Calculated properties

perovskite CaTiO3 with 1 Ce for Ti in 8 formula units (stress-free, space group P1, pseudocubic axes a ≤ b ≤ c) was studied in DFT-PBEsol (remark: not checked against measurements; includes local shifts around the defects), where its average Ti polar off-centering along a equals 0.015 Å, its mean polar off-centring of titanium along the b axis equals 0.081 Å and its average polar displacement of Ti along c equals 0.013 Å.

Within DFT (LDA), a BaTiO₃-based perovskite alloy with 1 Y on the Ti sublattice and 1 F on the O sublattice per 8 formula units (lowest arrangement found, stress-free, space group P1, pseudocubic axes a ≤ b ≤ c) (remark: not checked against measurements; includes local shifts around the defects) is found to have an average Ti polar off-centering along a of 0.089 Å and a mean polar off-centring of titanium along the b axis of 0.127 Å.

a CaTiO₃-based perovskite alloy with 1 La on the Ca sublattice and 1 Sc on the Ti sublattice per 8 formula units (one quasi-random cell, stress-free, space group P1, pseudocubic axes a ≤ b ≤ c) was studied in DFT-PBEsol (remark: not checked against measurements; the perovskite cell's tilts and polarity may come from its cation order; functionals disagree on how polar it is; includes local shifts around the defects), where its average Ti polar off-centering along a equals 0.010 Å, its mean polar off-centring of titanium along the b axis equals 0.052 Å and its average polar displacement of Ti along c equals 0.023 Å.

Within DFT (LDA), rutile TiO₂ with 1 Ti replaced by Sb and 1 O by N in a supercell of 16 formula units (lowest arrangement found, stress-free, space group Fmm2, the ideal rutile cell's axes a ≤ b) (remark: not checked against measurements; functionals disagree on whether it's polar; undoped rutile TiO2 comes out much too soft; includes local shifts around the defects) is found to have an average Ti polar off-centering along a of 0.009 Å, a mean polar off-centring of titanium along the b axis of 0.009 Å and an average polar displacement of Ti along c of 0.000 Å.